Calculated properties

* Ra$_{2}$LaPaO$_{6}$ (C2/m, No. 12): HSE calculated band gap 5.20 eV
* Be2WMoO8 (P3221): r2SCAN+U energy of formation -2.36 eV/atom
* NiPdSi (Pnma, No. 62): r²SCAN density 8.59 g/cm³, energy above competing phases 22 meV/atom, cohesive energy 5.10 eV/atom, states at Fermi level 0.19 per eV per atom
* ordered Ba0.5Sr0.5Rh2Ge2 (P4/mmm, tetragonal), NM calculation: r²SCAN bulk modulus 77 GPa
* ReCl$_{5}$ (C2/c, No. 15): r2SCAN+rVV10 largest atomic moment 1.07 μB, magnetisation 0.00 T, lead of parallel spins over the best other order -4.1 meV per magnetic atom
* NaSrAs (P$\bar{6}$2m, No. 189): HSE06 with spin-orbit coupling excess of the least direct gap over the band gap by HSE06 with spin-orbit coupling 0.00 eV, narrowing of HSE06's band gap by spin-orbit coupling 0.05 eV
* Ca$_{5}$Si$_{2}$N$_{6}$ (C2/m, No. 12): PET-MAD, harmonic (on a structure that the potential relaxed and DFT didn't) lowest optical phonon at Γ (negative if imaginary) by a learned potential -87 cm⁻¹, highest phonon at Γ without the LO shift by a learned potential 802 cm⁻¹, lowest phonon among the waves that double the cell (negative if imaginary) by a learned potential -83 cm⁻¹, most imaginary phonon (negative, or 0 if there is none) by a learned potential -87 cm⁻¹, top of the phonon spectrum by a learned potential 851 cm⁻¹
* MgCN$_{2}$ (Pnma, No. 62): r²SCAN energy of formation -0.72 eV/atom; vs measured: MgCN2 (R-3m): formation enthalpy = -60.3 kcal/mol (298 K)
* YCuOS (P4/nmm, No. 129): r²SCAN density 5.50 g/cm³, energy above competing phases 36 meV/atom, cohesive energy 5.70 eV/atom
* KSiBO$_{4}$ (C2, No. 5): HSE calculated band gap 6.66 eV
* Na3SbO3 (P-3): GGA-PBE net moment 0.00 μB/atom
* VNi$_{3}$Al$_{2}$ (P$\bar{3}$m1, No. 164): GGA-PBE bulk modulus 173 GPa
* BOF (Cmc2$_{1}$, No. 36): HSE06+D3 volume 12.7 Å³/atom
* UFeSi$_{2}$ (Immm, No. 71): r²SCAN (remark: the crystal is unstable) energy given off in reacting with ice 4.45 eV per molecule
* ZnTh$_{2}$HfP$_{2}$N$_{8}$ (C2, No. 5): GGA-PBEsol volume 12.5 Å³/atom
* Mg5In (P4/mmm): r²SCAN net moment 0.00 μB/atom
* Na$_{3}$AgIn$_{4}$S$_{8}$ (R$\bar{3}$m, No. 166): GGA-PBE energy of formation -0.74 eV/atom
* Zr$_{2}$PSe$_{2}$ (R$\bar{3}$m, No. 166): r2SCAN+rVV10 volume 22.4 Å³/atom
* KInI$_{4}$ (I$\bar{4}$, No. 82): r²SCAN density 3.67 g/cm³, energy above competing phases 30 meV/atom, cohesive energy 2.38 eV/atom
* CuFeSe$_{2}$ (Pna2$_{1}$, No. 33): r²SCAN density 5.44 g/cm³, cohesive energy 3.76 eV/atom; vs measured: CuFeSe2 (eskebornite, Pm-3m): density = 5.35 g/cm³ (directly measured)
* ordered LiIn$_{0.5}$Ga$_{0.5}$ (P6$_{3}$/mmc, No. 194): r²SCAN volume 19.3 Å³/atom
* Ba3SnO (I4/mcm): r²SCAN energy of formation -1.62 eV/atom
* SrIrBe (P6$_{3}$/mmc, No. 194): r²SCAN net moment 0.00 μB/atom
* BaFeS$_{2}$ (C2/c, No. 15): r2SCAN+rVV10 energy of formation -1.51 eV/atom